Calculations on PdNi$_2$Al in P4/mmm (at 5 GPa) with r2SCAN yield a change in volume of -2.422 %.

Calculations on Co$_4$Zn in I4/m (at 4 GPa) with r2SCAN yield a change in volume of -2.020 %.

Calculations on Al$_5$AsSb$_4$ in R3m (at 1.5 GPa) with HSE06 yield a change in volume of -2.394 %.

With r2SCAN, we obtain for tetragonal Al2GaInSb4 in P-4m2, No. 115 (at p = 3 GPa) a change in volume of -4.993 %.

With HSE06, we obtain for HgZn4Te5 in R3m (at 0.5 GPa) a change in volume of -1.058 %.

With PBEsol, we obtain for Sn$_4$PbSe$_5$ in I4/m (at 8 GPa) a change in volume of -10.73 %.

Calculations on lithium peroxide (LiO) in P4$_2$/mnm (at 5 GPa) with HSE06 yield a change in volume of -8.415 %.

Calculations on Ba$_3$FeBi$_2$O$_9$ in P-3m1 (at 3 GPa) with r2SCAN yield a change in volume of -2.148 %.

With HSE06, we obtain for TlScF$_6$ in R-3 (at 10 GPa) a change in volume of -27.95 %.

With r2SCAN, we obtain for zircon-type LuPO4 in I41/amd (at 8 GPa) a change in volume of -4.361 %.

With r2SCAN, we obtain for chalcopyrite MgSiAs2 in I-42d (at 1 GPa) a change in volume of -1.481 %.

With r2SCAN, we obtain for AlBN$_2$ in P3m1 (at 10 GPa) a change in volume of -3.538 %.

Calculations on In$_2$Te in R-3m (at 2 GPa) with r2SCAN yield a change in volume of -6.276 %.

Calculations on MgZnS$_2$ in P3m1 (at 4 GPa) with r2SCAN yield a change in volume of -5.082 %.

With r2SCAN, we obtain for ZrTiAs in I4/mmm (at 15 GPa) a change in volume of -8.334 %.

Calculations on InGa3Te3S in P3m1 (at 1 GPa) with r2SCAN+D3(BJ) yield a change in volume of -3.471 %.